r²SCAN+rVV10 with independent particles and G0W0's gap, at long wavelengths predicts that AgI (F$\bar{4}$3m, No. 216) (on the r2SCAN+rVV10 structure) has a refractive index n of 2.08 and a birefringence δ of 0.000. When it is measured, the refractive index is 2.22 (sphalerite, at 589 nm). When AgI (iodyrite, P63mc) is measured, the size of the birefringence is 0.01 (single crystal, at 589 nm).